According to r2SCAN on HSE06 geometries, a Be-vacancy complex in C (space group No. 227) (charge -3, spin 1/2, about Cs symmetry, nucleus: C with 3 C at 1.51 to 1.53 Å and 1 Be at 1.78 Å, 2.96 Å from the atom with the most spin, mean of 2 alike) (remark: in a test radical the isotropic part was over 25% off the all-electron value) has an isotropic ¹³C hyperfine coupling a of 44.7 MHz and an axial ¹³C hyperfine coupling b (A∥ = a + 2b) of 7.86 MHz. At the DD-PBE0 on HSE06 geometries level, Rh on the Si site in beta-SiC (3C polytype, charge 0, spin 1/2, about C3v symmetry, nucleus: C with 4 Si at 1.88 to 1.89 Å, 4.76 Å from the atom with the most spin, mean of 3 alike) shows an isotropic ¹³C hyperfine coupling a of 12.5 MHz, an axial ¹³C hyperfine coupling b (A∥ = a + 2b) of 1.56 MHz and a net spin on the atom (in its Voronoi cell) of 0.015 electrons.